## otherwise H-covered Si(001)-2×1, with one C atom just under the site, reaction Cl* + H* → HCl(g) (recombinative desorption) at the two atoms of one dimer (Si-Cl and Si-H), 2.36 nm² cell
HSE06-D3(BJ)//r2SCAN+rVV10 with a CCSD(T) cluster correction results
remark: not checked against measurements
reaction energy (to the separated products): 3.14 eV
reaction energy (to the adsorbed products, before desorption): 2.96 eV
desorption energy of the gaseous product: 0.18 eV

## native cobalt oxide, modelled as wurtzite CoO(0001) with 5.7 bridging OH/nm², reaction O-H* + SiMe3(NMe2) → O-SiMe3* + HNMe2 (SiMe3(NMe2) = (dimethylamino)trimethylsilane), A = 1.40 nm² per cell
rev-vdW-DF2//r2SCAN+rVV10 results
remark: not checked against measurements; this method nearly closes the oxide's gap
reaction energy (from the separated reactants to the adsorbed products): -0.99 eV
reaction energy (from the separated reactants to the separated products): -0.68 eV
desorption energy of the gaseous product: 0.31 eV

## reaction MoHO$_2$Br* + H* → MoO$_2$Br* + H$_2$* on the Mo(110) surface
rev-vdW-DF2 results
remark: this method puts whole depositions too far uphill
reaction energy (each species adsorbed separately): 0.86 eV

## reaction CN* → C* + N* on Si-terminated tetragonal WSi2(112)
rev-vdW-DF2 results
remark: not checked against measurements; the surface itself rearranges
reaction energy (each species adsorbed separately): -0.27 eV

## WHBr* → WBr* + H* on W(110)
rev-vdW-DF2 results
remark: this method puts whole depositions too far uphill
reaction energy (each species adsorbed separately): 0.20 eV

## reaction Ru(cymene)(tmm)* → Ru(cyclo[C(CH(CH3)2)CHCHC(CH2)CHCH])(tmm)* + H* on Ru(0001), cymene: p-cymene, tmm: trimethylenemethane
rev-vdW-DF2 results
remark: this method puts whole depositions too far uphill
reaction energy (each species adsorbed separately): -3.26 eV

## the reaction CNH2* → CNH* + H* on Si-terminated IrSi(011) (axes b < a < c)
optB88-vdW//rev-vdW-DF2 results
remark: not checked against measurements
reaction energy (each species adsorbed separately): -0.06 eV

## amorphous SiN:H containing 20 at.% hydrogen (modeled as Si$_{44}$N$_{62}$H$_{26}$), reaction Si-N + H2O → Si-OH + H-N of one molecule with one Si-N bond, 3-bond average, typical sites
r2SCAN+rVV10 results
remark: this method missed its lab check on reaction energies; the glass is a bond-switching model; many such bonds gave no path; at some sites the attacked bond doesn't fully break; at some sites it includes a lasting rearrangement of the glass
reaction energy (from the free gas and the empty glass, negative if favourable): 1.20 eV

## elementary step AlH(CH$_3$)$_2$* → AlH(CH$_3$)* + CH$_3$* on RhAl(110) with mixed Al/Rh termination
optB88-vdW//rev-vdW-DF2 results
remark: this method puts whole depositions too far uphill; a bond is so stretched that an adsorbate may be little more than its pieces
reaction energy (each species adsorbed separately): -0.06 eV

## decomposition of adsorbed CH$_3$C(C)(CH$_2$)NH$_2$ to adsorbed CH$_3$C(CH$_2$)NH$_2$ and adsorbed atomic carbon over the Mo/N-terminated (001) surface of β-Mo$_2$N
r2SCAN+rVV10//rev-vdW-DF2 results
remark: not checked against measurements
reaction energy (each species adsorbed separately): -0.53 eV

## the reaction CH3CH2CHC* → CH3CHCHC* + H* on Si-terminated CoSi2(111)
rev-vdW-DF2 results
remark: not checked against measurements
reaction energy (each species adsorbed separately): 0.05 eV

## amorphous Si$_3$N$_4$ with 4.3×10¹⁴ cm⁻² NH$_2$ and 4.3×10¹⁴ cm⁻² NH, reaction RuO4 → RuO4* (in which the surface's Si-N bond parts) at a full inhibitor layer of HCOOH (bound by HCOOH + NH2* → CHO2* + NH3; 4.3 per nm²), less one molecule per cell,, A = 1.16 nm² per cell
r2SCAN+rVV10 results
remark: not checked against measurements; its edge-sharing tetrahedra may be unusually reactive; one patch of a glass that a learned potential made; other bonds change too; the slab has a lower form
reaction energy (from the separated reactants to the adsorbed products): 0.30 eV

## ZrO$_2$ (amorphous), reaction Zr-O + NH3 → Zr-NH2 + H-O of one molecule with one Zr-O bond, search over bonds of this kind, lowest result
PBE0-D3(BJ) on r2SCAN+rVV10 geometries results
remark: the same calculation in r2SCAN+rVV10 missed its lab check on reaction energies; a learned potential made the glass; the search is unsure in glasses with a metal; the attacked bond doesn't fully break
reaction energy (from the free gas and the empty glass, negative if favourable): -0.13 eV

## elementary step CHCHC* → CHC* + CH* on Rh(111) at an N precoverage of 4.0 nm⁻², in-plane cell area 1.01 nm²
RPBE//rev-vdW-DF2 results
remark: not checked against measurements
reaction energy (each species adsorbed separately): 0.28 eV

## amorphous HfO2 with 6.7 OH per nm², reaction [C2H3O2]* + Hf(MeCp)2Me2 → Me* + [C2H3O2]Hf(MeCp)2Me* (Hf(MeCp)2Me2 = dimethylbis(methylcyclopentadienyl)hafnium) at a full inhibitor layer of acetic acid (bound by AcOH + OH* → C2H3O2* + H2O; 6.7 per nm²), 1.19 nm² cell
r2SCAN+rVV10 results
remark: not checked against measurements; one patch of a glass that a learned potential made; other bonds change too
reaction energy (from the separated reactants to the adsorbed products): 0.89 eV

## dissociation of adsorbed SiHCl$_2$ into SiCl$_2$* and H* on Si-terminated NiSi$_2$(111)
r2SCAN+rVV10//rev-vdW-DF2 results
remark: not checked against measurements
reaction energy (each species adsorbed separately): 0.21 eV

## surface reaction SiBr$_2$I(a) → SiBrI(a) + Br(a) on the Si termination of hexagonal MoSi$_2$(10$\bar{1}$1)
RPBE//rev-vdW-DF2 results
remark: not checked against measurements; the surface itself rearranges
reaction energy (each species adsorbed separately): -0.71 eV

## step SiH$_4$* + F* → SiH$_3$* + HF* on the Si-terminated (111) facet of the C54 phase of TiSi$_2$
r2SCAN+rVV10//rev-vdW-DF2 results
remark: not checked against measurements; a pose with a barely broken bond is lower
reaction energy (each species adsorbed separately): 0.71 eV

## bare (100) face of TiN, reaction RuO4 → RuO3* + O* at a full inhibitor layer of trimethoxy(propyl)silane (bound by Si(nPr)(OMe)3 → SiC5H13O2* + CH3O*; 1.7 per nm²), less one molecule per cell,, A = 1.78 nm² per cell
optB88-vdW//r2SCAN+rVV10 results
remark: not checked against measurements; its electronic state is in doubt; other bonds change too
reaction energy (from the separated reactants to the adsorbed products): -8.24 eV

## SiCl$_3$I* → SiCl$_3$* + I* on Ru/Si-terminated RuSi(110) with the CsCl structure
rev-vdW-DF2 results
remark: not checked against measurements
reaction energy (each species adsorbed separately): -1.75 eV

## CHNH(ads) → CH(ads) + NH(ads) on Pt(111)
optB88-vdW//rev-vdW-DF2 results
remark: not checked against measurements
reaction energy (each species adsorbed separately): -0.24 eV

## Hf$_2$Si$_2$O$_5$N$_2$ (amorphous), reaction Si-N + HF → Si-F + H-N of one molecule with one Si-N bond, at one 1.71 Å bond picked for a low transition state, with the attacked Si bonded to 1 O and 3 N, and the leaving N to 1 Si and 2 Hf at angles of 122° and 130° to the bond
r2SCAN on r2SCAN+rVV10 geometries results
remark: the same calculation in r2SCAN+rVV10 missed its lab check on reaction energies; a learned potential made the glass; the search is unsure in glasses with a metal; the molecule splits at another bond first; the attacked bond doesn't fully break
reaction energy (from the free gas and the empty glass, negative if favourable): -0.93 eV

## dissociation of adsorbed COOH into CO$_2$* and H* on Si-terminated Mo$_3$Si(110)
r2SCAN+rVV10//rev-vdW-DF2 results
remark: not checked against measurements
reaction energy (each species adsorbed separately): 0.07 eV

## RuAl(110) with 9.0 F per nm² on its terrace, etch step *AlF2 + *F → AlF3(g) (the Al is an adatom, and takes F from the terrace), 1.00 nm² cell
RPBE//r2SCAN+rVV10 results
remark: not checked against measurements; its electronic state is in doubt; other bonds change too; r2SCAN+rVV10's magnetism here may be an artefact
reaction energy (to the separated products): -0.20 eV
reaction energy (to the adsorbed products, before desorption): -0.98 eV
desorption energy of the gaseous product: 0.78 eV

## clean Cu(111) surface, reaction [C2H5O]* + Ru(EtCp)2 → EtCp* + [C2H5O]Ru(EtCp) (Ru(EtCp)2 = bis(ethylcyclopentadienyl)ruthenium) at a full inhibitor layer of ethanol (bound by EtOH → C2H5O* + ½ H2; 4.7 per nm²), A = 1.48 nm² per cell
rev-vdW-DF2//r2SCAN+rVV10 results
remark: not checked against measurements
reaction energy (from the separated reactants to the separated products): 2.16 eV

## the reaction H2O* → OH* + H* on Al-terminated γ-TiAl(110)
r2SCAN+rVV10//rev-vdW-DF2 results
remark: not checked against measurements; the slab's lower magnetic state isn't used
reaction energy (each species adsorbed separately): -1.32 eV

## otherwise H-covered Si(001)-2×1 with rebonded SB steps, reaction Br* + H* → HBr(g) (recombinative desorption) at two neighbouring rebonded atoms at a step's foot (Si-Br and Si-H), 4.73 nm² cell
RPBE//r2SCAN+rVV10 results
remark: not checked against measurements
reaction energy (to the separated products): 2.82 eV
reaction energy (to the adsorbed products, before desorption): 2.76 eV
desorption energy of the gaseous product: 0.06 eV

## the reaction Ir(cyclo[CCH2CH2CHCHCH2CH2CH])(MeCp)* → Ir(MeCp)* + cyclo[CCH2CH2CHCHCH2CH2CH]* on Ir(111) precovered with 5.0 O per nm², 1.61 nm² cell
optB88-vdW//rev-vdW-DF2 results
remark: this method puts whole depositions too far uphill
reaction energy (each species adsorbed separately): -0.24 eV

## C$_2$H$_2$(a) → 2 CH(a) over the Al/Ir-terminated IrAl(110) facet
optB88-vdW//rev-vdW-DF2 results
remark: not checked against measurements
reaction energy (each species adsorbed separately): 1.25 eV

## a-MoO$_3$ with 4.1 OH/nm² (Mo native oxide model), reaction MoCl5 → MoCl4* + Cl*, A = 1.46 nm² per cell
rev-vdW-DF2//r2SCAN+rVV10 results
remark: not checked against measurements; one patch of a glass that a learned potential made
reaction energy (from the separated reactants to the adsorbed products, with the surface annealed): -0.98 eV

## bare α-Al2O3(0001), etch step SF4(g) → F (on 1 Al) + SF3 (near the surface, with no covalent bond to it), where the SF3 is held as a cation (SF4 breaking its S-F bond), 1.37 nm² cell
r2SCAN+rVV10 results
remark: not checked against measurements
reaction energy (from the separated reactants to the product): -1.99 eV

## Nb(110) with 3.3 F/nm² on the terrace, etch step *NbO + *F → NbOF(g) (the Nb is an adatom, and takes F from the terrace), surface area of 1.23 nm² per cell
r2SCAN+rVV10 results
remark: not checked against measurements
reaction energy (to the adsorbed products, before desorption): 0.25 eV
reaction energy (to the adsorbed product in its lowest form found): -0.21 eV